Calculated properties

With r2SCAN+rVV10 on rescaled rev-vdW-DF2 geometries, we obtain for a single O dopant replacing a host atom 4.4 Å under the Ru(10-11) surface (O relaxes off the site) (remark: the same calculation in rev-vdW-DF2 missed its lab check on pure metals) an energy to replace one ruthenium atom with oxygen, using gaseous H2O minus H2 as the source and solid ruthenium as the sink of 3.87 eV.